Computed values

| crystal | system | theory | remark | integral reaction energy at this coverage, averaged from zero coverage [eV] |
|---|---|---|---|---|
| H-terminated Ge(110) (one H per top Ge atom) with 0.7 HCl per nm² adsorbed | reaction HCl(g) → HCl(surface, split or whole), 1.36 nm² surface cell | RPA@PBEsol//r2SCAN+rVV10 | r2SCAN+rVV10 missed its lab check on metals; a rebuilt layer, which a real surface needn't reach | 0.02 |